Calculated properties

r2SCAN meta-GGA run on MgNb3Se6 (No. 182) finished: ω_p = 2.27 eV, root-mean-square Fermi velocity = 3.40 ×10⁵ m/s, product of electrical resistivity ρ and carrier mean free path λ = 32.9 ×10⁻¹⁶ Ω m², lowest free-carrier plasma energy = 1.51 eV, maximum plasma frequency = 2.57 eV, resistivity–mean free path product along the best axis = 25.3 ×10⁻¹⁶ Ω m²
r2SCAN meta-GGA run on La2Sc3Ga4 (No. 14) finished: ω_p = 1.55 eV, root-mean-square Fermi velocity = 1.90 ×10⁵ m/s, product of electrical resistivity ρ and carrier mean free path λ = 41.9 ×10⁻¹⁶ Ω m², lowest free-carrier plasma energy = 1.22 eV, maximum plasma frequency = 1.70 eV, resistivity–mean free path product along the best axis = 35.7 ×10⁻¹⁶ Ω m²